{"formula": "molybdenum (Mo)", "sg": "Im-3m", "case": "Ar in an interstitial position (Ar_i), under 1 bar of Ar, if no compound forms", "xc": "r2SCAN", "remark": "not checked against measurements", "log₁₀ c_eq (dissolved Ar atoms per host atom, T = 100 °C)": -180.9, "log₁₀ c_eq (dissolved Ar atoms per host atom, T = 400 °C)": -103.2, "log₁₀ c_eq (dissolved Ar atoms per host atom, T = 800 °C)": -67.2}
{"formula": "copper dialuminide (CuAl2)", "sg": "I4/mcm", "case": "Ar in an interstitial position (Ar_i), under 1 bar of Ar, if no compound forms", "xc": "r2SCAN", "remark": "not checked against measurements; the small cell strains the interstitial, raising its energy", "log₁₀ c_eq (dissolved Ar atoms per host atom, T = 100 °C)": -90.9, "log₁₀ c_eq (dissolved Ar atoms per host atom, T = 400 °C)": -53.4, "log₁₀ c_eq (dissolved Ar atoms per host atom, T = 800 °C)": -36.0}